Calculated properties

SnH4 (No. 15), at p = 3 GPa by PET-OMat-S+D3(BJ) (machine-learned potential) => mean atomic volume 11 Å^3/atom
BaLaHf2O6 (No. 123) by optPBE-vdW => mean atomic volume 15 Å^3/atom